Calculated properties

ReWCr2Zr2 (C2/m)
functional: PBE+rVV10L
DOS within ~0.2 eV of EF: 0.590 states/eV per atom

NiSi2 (Fm-3m), -2.4% uniaxial strain along [001]
functional: GGA-PBE
DOS within ~0.2 eV of EF: 0.301 states/eV per atom
average electron speed at the Fermi level: 6.773 10⁵ m/s
ΔE vs. the undeformed cell: 2.035 meV atom⁻¹
longitudinal stress in uniaxial tension (+) or compression (−): -1.827 GPa

InGaNSb (P3m1), +3% biaxial strain in the (0001) plane
functional: GGA-PBEsol
DOS within ~0.2 eV of EF: 0.191 states/eV per atom
average in-plane normal stress (+ tensile, − compressive): 3.687 GPa

MoHf2NbC4 (Cmm2), same cell size and shape as NbW2MoC4
functional: GGA-PBE
DOS within ~0.2 eV of EF: 0.627 states/eV per atom

PdPt3Ge2Si2 (Pm), -0.75% isotropic strain within the (010) plane
functional: revPBE
DOS within ~0.2 eV of EF: 0.259 states/eV per atom

PbNaKN2 (P-4m2), uniaxial strain ∥ [110]: +1.5%
functional: rev-vdW-DF2
remark: doubtful
DOS within ~0.2 eV of EF: 0.191 states/eV per atom

Sn2ZrAg2Sr (R3m), +1.6% isotropic strain within the (0001) plane
functional: WC
DOS within ~0.2 eV of EF: 0.196 states/eV per atom

W2TiS3Se3 (P3m1)
functional: GGA-PBEsol
DOS within ~0.2 eV of EF: 0.339 states/eV per atom

rock-salt VN
functional: LDA+SOC
DOS within ~0.2 eV of EF: 0.838 states/eV per atom

Li4Rh2HgPb (R3m)
functional: LAK
DOS within ~0.2 eV of EF: 0.328 states/eV per atom

CuO4I (I-42m), same cell size and shape as AgO4I
functional: r2SCAN+rVV10
remark: doubtful
DOS within ~0.2 eV of EF: 0.193 states/eV per atom

SnIn2Au3 (C2/m)
functional: GGA-PBE
DOS within ~0.2 eV of EF: 0.287 states/eV per atom

CsCl-type CaTl (Pm-3m), +2.25% shear strain between [001] and [110]
functional: LDA
DOS within ~0.2 eV of EF: 0.472 states/eV per atom
average electron speed at the Fermi level: 8.987 10⁵ m/s
ΔE vs. the undeformed cell: 1.623 meV atom⁻¹
shearing stress (τ): 0.871 GPa

alpha-Ti2O3, -0.5% isotropic strain within the (10-10) plane
functional: GGA-PBEsol
remark: doubtful
DOS within ~0.2 eV of EF: 0.395 states/eV per atom

V6GaSi (Pm-3)
functional: GGA-PBE
DOS within ~0.2 eV of EF: 1.579 states/eV per atom
spin polarization near EF: -11.45 %
maximum site-projected spin moment: 0.178 Bohr magnetons

Ru3CoSi4 (Pm), at a pressure of 8 GPa
functional: r²SCAN
DOS within ~0.2 eV of EF: 0.520 states/eV per atom
spin polarization near EF: -18.91 %
maximum site-projected spin moment: 0.831 Bohr magnetons

FeCoBaAs2 (I-4m2), -1% isotropic strain within the (001) plane
functional: GGA-PBEsol
DOS within ~0.2 eV of EF: 0.566 states/eV per atom
ΔE vs. the undeformed cell: 2.038 meV atom⁻¹
average in-plane normal stress (+ tensile, − compressive): -1.568 GPa

MoW2N3 (P-6m2)
functional: GGA-PBEsol
DOS within ~0.2 eV of EF: 0.546 states/eV per atom

Sn2CuCo (P-3m1), -0.8% isotropic strain within the (11-20) plane
functional: optB86b-vdW
DOS within ~0.2 eV of EF: 0.641 states/eV per atom
average electron speed at the Fermi level: 5.460 10⁵ m/s
ΔE vs. the undeformed cell: 1.152 meV atom⁻¹
average in-plane normal stress (+ tensile, − compressive): -1.218 GPa

Cu3Al (Pmm2)
functional: GGA-PBEsol
DOS within ~0.2 eV of EF: 0.280 states/eV per atom
intraband plasma frequency ωp (isotropic average): 7.715 eV
directionally averaged resistivity–mean free path product: 8.415 10⁻¹⁶ Ω m²

ordered ZrGa1.5Al1.5 (I-4m2), +1.6% isotropic strain within the (001) plane
functional: GGA-PBE
DOS within ~0.2 eV of EF: 0.279 states/eV per atom

Ti3WSi3Ge (Pm), -1.2% isotropic strain within the (001) plane
functional: r²SCAN
DOS within ~0.2 eV of EF: 0.424 states/eV per atom
ΔE vs. the undeformed cell: 3.180 meV atom⁻¹
average in-plane normal stress (+ tensile, − compressive): -2.836 GPa

NbO2 (P42/mnm), same cell size and shape as VO2
functional: LDA
DOS within ~0.2 eV of EF: 0.480 states/eV per atom

PtNiGeSi (Pm), at 7.5 GPa
functional: LDA
DOS within ~0.2 eV of EF: 0.246 states/eV per atom